Simulation summary

r2SCAN+rVV10 gives the reaction Ta-N + H2 → Ta-H + H-N of one molecule with one Ta-N bond in Ta$_3$N$_5$ (amorphous) (a single bond of length 2.2 Å selected for low TS energy, target Ta bound to 6 N, departing N bound to 4 Ta at 96°, 98° and 160° from the bond) (remark: a learned potential made the glass; the attacked bond doesn't fully break) a zero-point correction to the transition-state energy (relative to the free gas and the empty glass) of 0.12 eV. r2SCAN+rVV10 gives the reaction O-Co(EtCp)* + H2O → O-Co(OH)* + EtCpH (co-reactant's ligand exchange; following O-H* + Co(EtCp)2 → O-Co(EtCp)* + EtCpH; the grafted Co is bonded to one O and one OH of the surface) on low-cristobalite SiO$_2$(101) with 4.9 single silanol groups per square nanometre (1.63 nm² surface cell) a zero-point correction to the transition-state energy (relative to the separated reactants) of -0.04 eV and a zero-point correction to the reaction energy (from the separated reactants to the separated products) of 0.04 eV. r2SCAN+rVV10 gives the reaction P-O + H2S → P-SH + H-O of one molecule with one P-O bond in BPSG (Si$_{28}$B$_6$P$_4$O$_{75}$ model, Si:B:P = 14:3:2) (one site chosen for a low-lying TS, bond length 1.58 Å, attacked P neighbors: 4 O, leaving O neighbors: 1 P + 1 Si, P–O–Si angle: 131°) (remark: the glass is a bond-switching model; other bonds change too; the highest of 2 saddles; a higher saddle may lie on the way) a zero-point correction to the transition-state energy (relative to the free gas and the empty glass) of 0.12 eV.